{"formula": "SrNb₅O₈", "sg": "#83", "xc": "r²SCAN", "rms displacement of Sr along c at 298 K [Å]": 0.114, "square root of the mean-square displacement (MSD) of Sr along an axis normal to c at 298 K [Å]": 0.139, "rms displacement of Nb along c at 298 K [Å]": 0.051, "square root of the mean-square displacement (MSD) of Nb along an axis normal to c at 298 K [Å]": 0.057, "rms displacement of O along c at 298 K [Å]": 0.076, "square root of the mean-square displacement (MSD) of O along an axis normal to c at 298 K [Å]": 0.073}
{"formula": "Sr₂Ca₂P₂O", "sg": "#139", "xc": "r²SCAN", "rms displacement of O along c at 298 K [Å]": 0.114, "square root of the mean-square displacement (MSD) of O along an axis normal to c at 298 K [Å]": 0.073}
{"formula": "BaSr2(PO4)2", "sg": "R-3m", "xc": "r²SCAN", "rms displacement of O along c at 298 K [Å]": 0.087, "square root of the mean-square displacement (MSD) of O along an axis normal to c at 298 K [Å]": 0.105}
{"formula": "Pb₂Bi₂Se₅", "sg": "#164", "xc": "r2SCAN+rVV10", "rms displacement of Pb along c at 298 K [Å]": 0.121, "square root of the mean-square displacement (MSD) of Pb along an axis normal to c at 298 K [Å]": 0.109, "rms displacement of Bi along c at 298 K [Å]": 0.122, "square root of the mean-square displacement (MSD) of Bi along an axis normal to c at 298 K [Å]": 0.108, "rms displacement of Se along c at 298 K [Å]": 0.109, "square root of the mean-square displacement (MSD) of Se along an axis normal to c at 298 K [Å]": 0.099}
{"formula": "Y5Nb2O12", "sg": "C2/m", "xc": "r²SCAN", "root-mean-square displacement of yttrium atoms along a at 298 K [Å]": 0.064, "Y rms displacement from equilibrium along b, ⟨u_b²⟩^(1/2), at 298 K [Å]": 0.068, "rms displacement of Y along c at 298 K [Å]": 0.065, "root-mean-square displacement of niobium atoms along a at 298 K [Å]": 0.059, "Nb rms displacement from equilibrium along b, ⟨u_b²⟩^(1/2), at 298 K [Å]": 0.079, "rms displacement of Nb along c at 298 K [Å]": 0.065}
{"formula": "LiClO₄·3H₂O", "sg": "#186", "xc": "r2SCAN+rVV10", "rms displacement of Li along c at 298 K [Å]": 0.134, "square root of the mean-square displacement (MSD) of Li along an axis normal to c at 298 K [Å]": 0.143, "rms displacement of H along c at 298 K [Å]": 0.235, "square root of the mean-square displacement (MSD) of H along an axis normal to c at 298 K [Å]": 0.199, "rms displacement of Cl along c at 298 K [Å]": 0.150, "square root of the mean-square displacement (MSD) of Cl along an axis normal to c at 298 K [Å]": 0.107}
{"formula": "Li₂PbO₃", "sg": "#15", "xc": "r²SCAN", "root-mean-square displacement of lithium atoms along a at 298 K [Å]": 0.176, "Li rms displacement from equilibrium along b, ⟨u_b²⟩^(1/2), at 298 K [Å]": 0.135, "rms displacement of Li along c at 298 K [Å]": 0.212, "root-mean-square displacement of lead atoms along a at 298 K [Å]": 0.082, "Pb rms displacement from equilibrium along b, ⟨u_b²⟩^(1/2), at 298 K [Å]": 0.070, "rms displacement of Pb along c at 298 K [Å]": 0.070}
{"formula": "Ba₂CaP₂", "sg": "#14", "xc": "r2SCAN+rVV10", "root-mean-square displacement of phosphorus atoms along a at 298 K [Å]": 0.129, "P rms displacement from equilibrium along b, ⟨u_b²⟩^(1/2), at 298 K [Å]": 0.124, "rms displacement of P along c at 298 K [Å]": 0.117}
{"formula": "Ag2Ni3F8", "sg": "C2/m", "xc": "r2SCAN+U", "root-mean-square displacement of silver atoms along a at 298 K [Å]": 0.112, "Ag rms displacement from equilibrium along b, ⟨u_b²⟩^(1/2), at 298 K [Å]": 0.140, "rms displacement of Ag along c at 298 K [Å]": 0.134, "root-mean-square displacement of nickel atoms along a at 298 K [Å]": 0.109, "Ni rms displacement from equilibrium along b, ⟨u_b²⟩^(1/2), at 298 K [Å]": 0.095, "rms displacement of Ni along c at 298 K [Å]": 0.093}
{"formula": "kesterite-type Cu₂ZnSnS₄", "xc": "r²SCAN", "rms displacement of S along c at 298 K [Å]": 0.095, "square root of the mean-square displacement (MSD) of S along an axis normal to c at 298 K [Å]": 0.094}
{"formula": "Tb₂GeB₂O₈", "sg": "#60", "xc": "r²SCAN", "root-mean-square displacement of boron atoms along a at 298 K [Å]": 0.063, "B rms displacement from equilibrium along b, ⟨u_b²⟩^(1/2), at 298 K [Å]": 0.061, "rms displacement of B along c at 298 K [Å]": 0.067, "root-mean-square displacement of oxygen atoms along a at 298 K [Å]": 0.070, "O rms displacement from equilibrium along b, ⟨u_b²⟩^(1/2), at 298 K [Å]": 0.074, "rms displacement of O along c at 298 K [Å]": 0.080}
{"formula": "CsCrO₃Cl", "sg": "#62", "xc": "r²SCAN", "root-mean-square displacement of chlorine atoms along a at 298 K [Å]": 0.222, "Cl rms displacement from equilibrium along b, ⟨u_b²⟩^(1/2), at 298 K [Å]": 0.190, "rms displacement of Cl along c at 298 K [Å]": 0.158, "root-mean-square displacement of oxygen atoms along a at 298 K [Å]": 0.182, "O rms displacement from equilibrium along b, ⟨u_b²⟩^(1/2), at 298 K [Å]": 0.196, "rms displacement of O along c at 298 K [Å]": 0.196}
{"formula": "NaTmGeO4", "sg": "Pnma", "xc": "r²SCAN", "root-mean-square displacement of sodium atoms along a at 298 K [Å]": 0.119, "Na rms displacement from equilibrium along b, ⟨u_b²⟩^(1/2), at 298 K [Å]": 0.106, "rms displacement of Na along c at 298 K [Å]": 0.098, "root-mean-square displacement of thulium atoms along a at 298 K [Å]": 0.064, "Tm rms displacement from equilibrium along b, ⟨u_b²⟩^(1/2), at 298 K [Å]": 0.068, "rms displacement of Tm along c at 298 K [Å]": 0.068}
{"formula": "KYSiS4", "sg": "P21", "xc": "r²SCAN", "root-mean-square displacement of silicon atoms along a at 298 K [Å]": 0.094, "Si rms displacement from equilibrium along b, ⟨u_b²⟩^(1/2), at 298 K [Å]": 0.100, "rms displacement of Si along c at 298 K [Å]": 0.108, "root-mean-square displacement of sulfur atoms along a at 298 K [Å]": 0.108, "S rms displacement from equilibrium along b, ⟨u_b²⟩^(1/2), at 298 K [Å]": 0.118, "rms displacement of S along c at 298 K [Å]": 0.117}
{"formula": "Ba2Sr2BiSbO", "sg": "I4mm", "xc": "r2SCAN+rVV10", "rms displacement of Sb along c at 298 K [Å]": 0.097, "square root of the mean-square displacement (MSD) of Sb along an axis normal to c at 298 K [Å]": 0.100, "rms displacement of O along c at 298 K [Å]": 0.179, "square root of the mean-square displacement (MSD) of O along an axis normal to c at 298 K [Å]": 0.092}
{"formula": "Ca₂GaRhO₅", "sg": "#36", "xc": "r²SCAN", "root-mean-square displacement of rhodium atoms along a at 298 K [Å]": 0.053, "Rh rms displacement from equilibrium along b, ⟨u_b²⟩^(1/2), at 298 K [Å]": 0.053, "rms displacement of Rh along c at 298 K [Å]": 0.065, "root-mean-square displacement of oxygen atoms along a at 298 K [Å]": 0.078, "O rms displacement from equilibrium along b, ⟨u_b²⟩^(1/2), at 298 K [Å]": 0.072, "rms displacement of O along c at 298 K [Å]": 0.083}
{"formula": "ZnP", "sg": "P-1", "xc": "r²SCAN", "root-mean-square displacement of zinc atoms along a at 298 K [Å]": 0.105, "Zn rms displacement from equilibrium along b, ⟨u_b²⟩^(1/2), at 298 K [Å]": 0.108, "rms displacement of Zn along c at 298 K [Å]": 0.145, "root-mean-square displacement of phosphorus atoms along a at 298 K [Å]": 0.097, "P rms displacement from equilibrium along b, ⟨u_b²⟩^(1/2), at 298 K [Å]": 0.102, "rms displacement of P along c at 298 K [Å]": 0.103}
{"formula": "LiBiF₆", "sg": "#148", "xc": "r²SCAN", "rms displacement of Li along c at 298 K [Å]": 0.138, "square root of the mean-square displacement (MSD) of Li along an axis normal to c at 298 K [Å]": 0.144, "rms displacement of Bi along c at 298 K [Å]": 0.099, "square root of the mean-square displacement (MSD) of Bi along an axis normal to c at 298 K [Å]": 0.106, "rms displacement of F along c at 298 K [Å]": 0.140, "square root of the mean-square displacement (MSD) of F along an axis normal to c at 298 K [Å]": 0.139}
{"formula": "CaSeO4·2H2O", "sg": "C2/c", "xc": "r2SCAN+rVV10", "root-mean-square displacement of selenium atoms along a at 298 K [Å]": 0.086, "Se rms displacement from equilibrium along b, ⟨u_b²⟩^(1/2), at 298 K [Å]": 0.099, "rms displacement of Se along c at 298 K [Å]": 0.094, "root-mean-square displacement of oxygen atoms along a at 298 K [Å]": 0.144, "O rms displacement from equilibrium along b, ⟨u_b²⟩^(1/2), at 298 K [Å]": 0.134, "rms displacement of O along c at 298 K [Å]": 0.134}
{"formula": "BaNb₄O₆", "sg": "#123", "xc": "r²SCAN", "rms displacement of Ba along c at 298 K [Å]": 0.077, "square root of the mean-square displacement (MSD) of Ba along an axis normal to c at 298 K [Å]": 0.081, "rms displacement of Nb along c at 298 K [Å]": 0.055, "square root of the mean-square displacement (MSD) of Nb along an axis normal to c at 298 K [Å]": 0.050, "rms displacement of O along c at 298 K [Å]": 0.069, "square root of the mean-square displacement (MSD) of O along an axis normal to c at 298 K [Å]": 0.072}
{"formula": "Ba(OH)₂·H₂O", "sg": "#26", "xc": "r2SCAN+rVV10", "root-mean-square displacement of barium atoms along a at 298 K [Å]": 0.092, "Ba rms displacement from equilibrium along b, ⟨u_b²⟩^(1/2), at 298 K [Å]": 0.113, "rms displacement of Ba along c at 298 K [Å]": 0.113, "root-mean-square displacement of oxygen atoms along a at 298 K [Å]": 0.124, "O rms displacement from equilibrium along b, ⟨u_b²⟩^(1/2), at 298 K [Å]": 0.134, "rms displacement of O along c at 298 K [Å]": 0.152}
{"formula": "La₄MgSi₃O₁₃", "sg": "#173", "xc": "r²SCAN", "rms displacement of La along c at 298 K [Å]": 0.068, "square root of the mean-square displacement (MSD) of La along an axis normal to c at 298 K [Å]": 0.073, "rms displacement of Mg along c at 298 K [Å]": 0.080, "square root of the mean-square displacement (MSD) of Mg along an axis normal to c at 298 K [Å]": 0.093, "rms displacement of Si along c at 298 K [Å]": 0.070, "square root of the mean-square displacement (MSD) of Si along an axis normal to c at 298 K [Å]": 0.066}
{"formula": "Mg₂ZnBi₂", "sg": "#72", "xc": "r2SCAN+rVV10", "root-mean-square displacement of magnesium atoms along a at 298 K [Å]": 0.148, "Mg rms displacement from equilibrium along b, ⟨u_b²⟩^(1/2), at 298 K [Å]": 0.160, "rms displacement of Mg along c at 298 K [Å]": 0.142, "root-mean-square displacement of zinc atoms along a at 298 K [Å]": 0.132, "Zn rms displacement from equilibrium along b, ⟨u_b²⟩^(1/2), at 298 K [Å]": 0.157, "rms displacement of Zn along c at 298 K [Å]": 0.148}
{"formula": "K2Na(NH2)3", "sg": "P42/m", "xc": "r²SCAN", "rms displacement of K along c at 298 K [Å]": 0.184, "square root of the mean-square displacement (MSD) of K along an axis normal to c at 298 K [Å]": 0.158, "rms displacement of Na along c at 298 K [Å]": 0.155, "square root of the mean-square displacement (MSD) of Na along an axis normal to c at 298 K [Å]": 0.150, "rms displacement of N along c at 298 K [Å]": 0.175, "square root of the mean-square displacement (MSD) of N along an axis normal to c at 298 K [Å]": 0.162}